{"formula": "a free-standing (110) film of 6 cation layers cut from rutile (P42/mnm) SnO2", "case": "2×1 cell, bare, doped with 2 In for Sn and 1 O vacancy per 43 Å² cell, dopants in the outermost cation layer", "xc": "one-shot HSE06 on r²SCAN+rVV10 orbitals and geometries", "remark": "the same calculation in r2SCAN+rVV10 missed its lab check", "segregation energy from the film's middle (negative if favorable) [eV per In]": -1.149}